Task: estimate the r²SCAN shifted to the HSE06 gap result for Na3CeSm2S6 (space group C2/m, monoclinic) (remark: 4f levels left out).
Answer: energy at which direct absorption first reaches 1 per micrometre 3.03 eV, calculated absorption threshold measured from the band-gap energy 0.19 eV, energy at which direct absorption first reaches 10 per micrometre 5.39 eV, α at 589 nm (direct transitions only) 0.00 per μm and ideal solar cell efficiency η (thickness L = 0.5 μm, direct absorption) 3.6 %

Q: What does r²SCAN+rVV10 shifted to the HSE06 gap give for C6H6AgNO2 (space group P21/c)?
A: The energy at which direct absorption first reaches 1 per micrometre is 4.49 eV, the calculated absorption threshold measured from the band-gap energy is 0.07 eV, the energy at which direct absorption first reaches 10 per micrometre is 4.57 eV, the α at 589 nm (direct transitions only) is 0.00 per μm and the ideal solar cell efficiency η (thickness L = 0.5 μm, direct absorption) is 0.0 %.

Q: What does r²SCAN shifted to the HSE06 gap give for SrCuCr2O8 (space group P-1)?
A: The energy at which direct absorption first reaches 1 per micrometre is 3.22 eV, the calculated absorption threshold measured from the band-gap energy is 0.06 eV, the energy at which direct absorption first reaches 10 per micrometre is 4.27 eV, the α at 589 nm (direct transitions only) is 0.00 per μm and the ideal solar cell efficiency η (thickness L = 0.5 μm, direct absorption) is 1.9 %.

Q: What does r²SCAN shifted to the HSE06 gap give for CsKPbF6 (space group P312)?
A: The energy at which direct absorption first reaches 1 per micrometre is 6.15 eV, the calculated absorption threshold measured from the band-gap energy is 0.30 eV, the energy at which direct absorption first reaches 10 per micrometre is 6.38 eV, the α at 589 nm (direct transitions only) is 0.00 per μm and the ideal solar cell efficiency η (thickness L = 0.5 μm, direct absorption) is 0.0 %.

Task: estimate the r²SCAN shifted to the HSE06 gap result for Gd2NF3 (space group C2/m, monoclinic).
Answer: energy at which direct absorption first reaches 1 per micrometre 4.79 eV, calculated absorption threshold measured from the band-gap energy 0.63 eV, energy at which direct absorption first reaches 10 per micrometre 5.35 eV, α at 589 nm (direct transitions only) 0.00 per μm and ideal solar cell efficiency η (thickness L = 0.5 μm, direct absorption) 0.0 %

Task: estimate the r²SCAN shifted to the HSE06 gap result for κ-AlF3.
Answer: energy at which direct absorption first reaches 1 per micrometre 10.94 eV, calculated absorption threshold measured from the band-gap energy 0.83 eV, energy at which direct absorption first reaches 10 per micrometre 11.26 eV, α at 589 nm (direct transitions only) 0.00 per μm and ideal solar cell efficiency η (thickness L = 0.5 μm, direct absorption) 0.0 %

Q: What does r²SCAN shifted to the HSE06 gap give for Cd2ScPaO6 (space group R3, rhombohedral)?
A: The energy at which direct absorption first reaches 1 per micrometre is 4.60 eV, the calculated absorption threshold measured from the band-gap energy is 0.47 eV, the energy at which direct absorption first reaches 10 per micrometre is 5.18 eV, the α at 589 nm (direct transitions only) is 0.00 per μm and the ideal solar cell efficiency η (thickness L = 0.5 μm, direct absorption) is 0.0 %.

Q: What does r²SCAN+rVV10 shifted to the HSE06 gap give for GaCl2F (space group Pnna)?
A: The energy at which direct absorption first reaches 1 per micrometre is 5.54 eV, the calculated absorption threshold measured from the band-gap energy is 0.17 eV, the energy at which direct absorption first reaches 10 per micrometre is 6.44 eV, the α at 589 nm (direct transitions only) is 0.00 per μm and the ideal solar cell efficiency η (thickness L = 0.5 μm, direct absorption) is 0.0 %.

Task: estimate the r²SCAN+rVV10 shifted to the HSE06 gap result for C20H15NS (space group P2_1, monoclinic).
Answer: energy at which direct absorption first reaches 1 per micrometre 3.41 eV, calculated absorption threshold measured from the band-gap energy 0.06 eV, energy at which direct absorption first reaches 10 per micrometre 3.41 eV, α at 589 nm (direct transitions only) 0.00 per μm and ideal solar cell efficiency η (thickness L = 0.5 μm, direct absorption) 1.6 %

Q: What does r²SCAN+rVV10 shifted to the HSE06 gap give for HgGeS3 (space group P-1, triclinic)?
A: The energy at which direct absorption first reaches 1 per micrometre is 3.02 eV, the calculated absorption threshold measured from the band-gap energy is 0.16 eV, the energy at which direct absorption first reaches 10 per micrometre is 3.45 eV, the α at 589 nm (direct transitions only) is 0.00 per μm and the ideal solar cell efficiency η (thickness L = 0.5 μm, direct absorption) is 4.5 %.

Task: estimate the r²SCAN shifted to the HSE06 gap result for Ba2CeF8 (space group C2/m, monoclinic).
Answer: energy at which direct absorption first reaches 1 per micrometre 4.17 eV, calculated absorption threshold measured from the band-gap energy 0.12 eV, energy at which direct absorption first reaches 10 per micrometre 4.38 eV, α at 589 nm (direct transitions only) 0.00 per μm and ideal solar cell efficiency η (thickness L = 0.5 μm, direct absorption) 0.0 %

Task: estimate the r²SCAN shifted to the HSE06 gap result for Ba3LaZnWReO12 (space group R3m, rhombohedral).
Answer: energy at which direct absorption first reaches 1 per micrometre 3.65 eV, calculated absorption threshold measured from the band-gap energy 0.06 eV, energy at which direct absorption first reaches 10 per micrometre 3.78 eV, α at 589 nm (direct transitions only) 0.00 per μm and ideal solar cell efficiency η (thickness L = 0.5 μm, direct absorption) 0.7 %